the gas-phase ligand exchange Ta((CH3)3CN)(N(CH3)2)3 + Al(CH3)2Cl → Ta((CH3)3CN)(N(CH3)2)2Cl + Al(N(CH3)2)(CH3)2 was studied in ωB97X-D3(BJ), where its bond length r(Ta–N) (reactant 1, reacting bond) equals 2.00 Å, its BO_Mayer(Ta–N) of the reacting bond in reactant 1 equals 1.06, its q_Hirshfeld(Ta) in the first reactant equals 0.67 e, its separation between the Al and Cl atoms of the second reactant's reacting bond equals 2.11 Å, its Mayer bond order of the reacting Al-Cl bond in the second reactant equals 1.14 and its q(Al) (Hirshfeld, second reactant) equals 0.58 e.
Cleavage on the (211) plane of SrF2 (strontium fluoride) [Fm-3m, cubic] (fluorite-type structure, cut between atomic planes 1.18 Å apart, with Sr and F outermost on both sides) was studied in r2SCAN meta-GGA (remark: on a k-mesh that may miss the band edges), where its calculated energy gap E_g with the separation across the cleavage plane rigidly increased by 1.05 Å equals 6.16 eV, its calculated energy gap E_g with the separation across the cleavage plane rigidly increased by 1.4 Å equals 5.64 eV, its calculated energy gap E_g with the separation across the cleavage plane rigidly increased by 1.9 Å equals 5.03 eV, its calculated energy gap E_g with the separation across the cleavage plane rigidly increased by 2.6 Å equals 4.44 eV and its calculated energy gap E_g with the separation across the cleavage plane rigidly increased by 3.6 Å equals 4.01 eV.
three-coordinated Si defect (2 × Si, 1 × O neighbors) near the interface of Si(001) with Al2O3 (0.6 Å into the Si from interface 1, the upper (001) face of Si against Al2O3, total charge 0, reaction: among the atoms of Si-H + HCl, a step that breaks Si-H and O-H and forms Si-Cl, Al-O and H-H) was studied in HSE06 + transition-state theory with a kT/h prefactor (remark: one path at one site in one model; a more direct path may be much lower; the products have a lower arrangement; not checked against measurements), where its log10(k_rev/s⁻¹) with zero-point energy correction at 125 °C equals 5.1 and its log10(k_rev/s⁻¹) with zero-point energy correction at 400 °C equals 8.5.
Within r2SCAN meta-GGA, an O atom (bonded to 3 In; 2.94 Å from the defect) at an O vacancy holding one H (charge +1; as H on metal; the missing O was bonded to 3 In and 1 Ga; nearest metals Ga at 1.7 Å, In at 2.4 Å, In at 2.4 Å, In at 2.8 Å and Zn at 3.5 Å) in In-Ga-Zn oxide (amorphous, 5:1:6 metal atomic ratio) (remark: such values missed their lab check; a learned potential made the glass) is found to have a ¹⁷O quadrupole coupling C_Q (eQV_zz/h) of 5.82 MHz and a quadrupole asymmetry parameter η of 0.49.
An O atom (bonded to 1 In and 3 Ga at 1.85 to 2.46 Å) in a-InGaO (In:Ga = 1:2) (defect-free, quenched sample 5) was studied in LAK on r²SCAN geometries (remark: such values missed their lab check; a learned potential made the glass; the sign means little, as η is near 1), where its ¹⁷O quadrupole coupling C_Q (eQV_zz/h) equals -4.02 MHz.
A C atom (bonded to O and Co, and to Ni of the surface; one of 2 alike) of intact adsorbed dicobalt hexacarbonyl tert-butylacetylene on pristine NiSi(010) in the Pnma setting with b as the smallest lattice parameter (coverage 0.44 per nm²) was studied in r²SCAN ΔSCF on r²SCAN+rVV10 geometries (remark: its lab check passed, but had no case like this; the thin slab distorts; the surface is metastable, as it has a lower form; partly dissociated, with a bond stretched by over 18%; a bond of the surface opens), where its BE(C 1s) relative to the Fermi edge with single-line experimental calibration equals 285.65 eV.
A Zn atom (bonded to 4 O at 1.91 to 2.06 Å) in amorphous In-Zn oxide (In:Zn = 1:3) (defect-free, quenched sample 5) was studied in r²SCAN with semicore states (remark: such values missed their lab check; a learned potential made the glass), where its ⁶⁷Zn NMR quadrupolar coupling parameter C_Q equals 30.0 MHz.
A C atom (bonded to H and 2 C; one of 5 alike) of intact adsorbed aniline on bare amorphous InGaZnO4 (coverage 0.86 per nm²) was studied in PBEsol ΔSCF on r²SCAN+rVV10 geometries (remark: not checked against measurements; one small patch, and a learned potential made the glass), where its ΔE_B C 1s vs. gas-phase aniline C bonded to H and 2 C, mean over 5 such atoms equals 0.80 eV.
The reaction SiH2Cl2(g) → SiHCl2* + H* (dissociative adsorption) at the two atoms of one dimer (bare Si and bare Si) on 3C-SiC(001)-2×1, otherwise covered with H (1.52 nm² cell) was studied in rev-vdW-DF2//r²SCAN+rVV10 (remark: r2SCAN+rVV10 missed its lab check on barriers; a barrierless path may exist), where its surface reaction barrier from the adsorbed reactant, E_act equals 0.18 eV, its E_TS − E(separated reactants) equals -0.27 eV, its E_a,rev equals 2.59 eV and its maximum uphill energy along the reaction pathway, from any state to any later one equals 0.18 eV.
A Pt atom (in a molecule with no bond to the surface; bonded to 8 C) of intact adsorbed Pt(MeCp)Me3 on hydroxylated α-Al2O3(0001) (15.3 bridging OH/nm²) (coverage 0.73 per nm²) was studied in r²SCAN ΔSCF on r²SCAN+rVV10 geometries (remark: its lab check passed, but had no case like this; its calibration, in a metal, may not carry over; less sure for a transition metal in a compound), where its Pt 4f7/2 core-level binding energy (CLBE, from the surface's pre-adsorption vacuum level, aligned to one measured peak) equals 78.27 eV.
Within LAK on r²SCAN geometries, β-Ga2O3 (C2/m) with Re on 8.33% of the Ga sites (3.2×10²¹ cm⁻³) (periodic array of neutral dopants, site beside 6 O, at the undoped r2SCAN lattice, no spin-orbit coupling) (remark: not checked against measurements; dopant states pin the Fermi level, so the carrier count is an estimate) is found to have a proportion of the CBM wavefunction residing on Re of 10 % and an exchange splitting of the conduction band minimum (minority minus majority spin) of -0.026 eV.
HF adsorbed on Al/Cu-terminated θ-CuAl2(101) was studied in r²SCAN+rVV10//rev-vdW-DF2 (remark: the same calculation in rev-vdW-DF2 missed its lab check on binding energies), where its harmonic Gibbs free energy of adsorption at 10 Pa and 200 °C equals 0.68 eV, its harmonic Gibbs free energy of adsorption at 10 Pa and 300 °C equals 0.87 eV and its harmonic Gibbs free energy of adsorption at 10 Pa and 400 °C equals 1.06 eV.
A C atom (in C8H10O2Ru; bonded to 3 H and C; one of 2 alike) of the adsorbed product of the step Ru(dmbd)(CO)3 → Ru(dmbd)(CO)2* + CO* (dmbd = 2,3-dimethylbutadiene) on W(110) (clean surface) (coverage 0.88 per nm²) was studied in r²SCAN+rVV10 (remark: the product may have lower forms), where its minimum C–H bond length equals 1.09 Å, its longest C–H bond equals 1.10 Å, its internuclear distance of the carbon-carbon bond equals 1.50 Å and its z − z(top heavy atom of the adsorbate-free surface) equals 3.7 Å.
Within optB88-vdW//rev-vdW-DF2, the reaction Ir(CH2CHCH2)(CO)3* → Ir(CH2CHCH)(CO)3* + H* on Ir(211) precovered with 5.5 H per nm² (1.82 nm² cell) (remark: the same calculation in rev-vdW-DF2 missed its lab check on clean surfaces' barriers) is found to have a transition-state energy relative to the gas-phase reactant of -2.20 eV.
The etch step (*N)2(*NH)SiF + HF(g) + NH3(g) → (*N)(*NH)SiF2 + *NH + NH3(g) (HF breaking the Si-N back bond (to *N), with NH3 as the proton's relay) on β-Si3N4(0001) surface with 6.0 NH2 and 6.0 NH groups per nm² (1.50 nm² cell) was studied in ωB97M-V//r²SCAN+rVV10 (remark: not checked against measurements), where its overall reaction energy, separated reactants to separated products equals 0.09 eV, its energy of reaction at the most favorable site found, from isolated reactants to desorbed products equals -0.16 eV and its energy of reaction from the isolated reactants to the adsorbed products, without desorption equals -0.14 eV.
Ta incorporated on the Cd sublattice in zinc blende cadmium telluride (net spin 1 μB at charge +2 and 2 μB at charge +1) was studied in DD-r²SCAN (remark: such values missed their lab check), where its relaxation energy in charge state +2, from the equilibrium geometry of charge state +1 equals 0.25 eV, its Huang–Rhys factor S for relaxation in charge state +2 from the geometry of charge state +1 equals 17, its energy of the effective phonon mode at charge +2, 1D configuration coordinate for the +2/+1 transition equals 14 meV, its relaxation energy in charge state +1, from the equilibrium geometry of charge state +2 equals 0.26 eV, its Huang–Rhys factor S for relaxation in charge state +1 from the geometry of charge state +2 equals 17 and its energy of the effective phonon mode at charge +1, 1D configuration coordinate for the +2/+1 transition equals 15 meV.